Computed values

r2SCAN+rVV10 run on triclinic In₇RhSe₂₀ in P1, (11̄0) surface plane finished: specific surface energy = 0.16 J/m2
r2SCAN+rVV10 run on tetragonal Th₂Ge in I4/mcm, (332) surface plane finished: specific surface energy = 1.55 J/m2